First-principles data

compound, space group, functional, result, observed
trigonal In₆AgSr₂, P3̄m1, r²SCAN, rigidity modulus 16.6 GPa; tensile modulus 44.2 GPa; ν 0.33; mass per unit volume 6.60 g/cm3; bulk modulus B 44.5 GPa; universal anisotropy index A^U 0.11, -
hexagonal WCe₃O₆Cl₃, P6₃/m, r²SCAN+U shifted to the HSE06 gap, n_∞ 2.07; high-frequency dielectric constant 4.30; refractive index at 589 nm 2.12; long-wavelength birefringence 0.077; double refraction for 589 nm light 0.082; Abbe number V_d 28, -
LaNi6Ga4, P-6m2, r²SCAN, plasma frequency ω_p 3.40 eV; root-mean-square Fermi velocity 3.14 ×10⁵ m/s; ρ_0λ product 14.8 ×10⁻¹⁶ Ω m²; minimum plasma frequency 3.23 eV; highest plasma frequency ω_p in any direction 3.72 eV; electrical resistivity times electron mean free path (ρ·λ) for transport along the best axis 11.8 ×10⁻¹⁶ Ω m², -
Y12Ni6Te, Im-3, r²SCAN, DOS at E_F with SOC 0.91 per eV per atom, -
monoclinic C₈H₁₆N₂NiS₂, C2/c, r²SCAN+rVV10, avg. Bader vol. (N) 7.9 Å3; avg. Bader vol. (H) 6.0 Å3; avg. Bader vol. (Ni) 14.3 Å3; avg. Bader vol. (C) 7.9 Å3; avg. Bader vol. (S) 28.1 Å3, -
orthorhombic Pt₃Co₂Fe₃, Immm, r²SCAN, Fermi-level density of states 0.66 per eV per atom, -
L12 Co₃Ta, -, r²SCAN, reflectance (λ = 450 nm) 63 %; reflectance (λ = 550 nm) 64 %; reflectance (λ = 633 nm) 61 %; reflectance (λ = 650 nm) 60 %, -
orthorhombic RhEu₃, Pnma, r²SCAN, ⟨q_Bader⟩(Eu) 0.72 e; ⟨q_Bader⟩(Rh) -2.16 e, -
tetragonal Pt₄Co₅, I4/mmm, r²SCAN, d ln M/d ln V 0.34; bulk modulus B 229 GPa, -
monoclinic C₈H₅BrO₃, P2₁/c, r²SCAN+rVV10, 4p-projected electron count per Br site in the occupied bands 5.0; mean energy of the filled bromine 4p states measured from the valence band edge -2.04 eV, -
cubic GeTe, Fm-3m, r²SCAN + SOC, r²SCAN bandgap including SOC 0.00 eV, "GeTe (amorphous): optical gap = 0.5 eV (300 K, photon energy where absorption coefficient is 100 cm-1, optical absorption)"
SrAu2Sb, Cmcm, r²SCAN, 4d-projected local density of states at the Fermi level per eV per strontium atom 0.40; 5d-projected local density of states at the Fermi level per eV per gold atom 0.14; 5s-projected local density of states at the Fermi level per eV per antimony atom 0.023; 5p-projected local density of states at the Fermi level per eV per antimony atom 0.76, -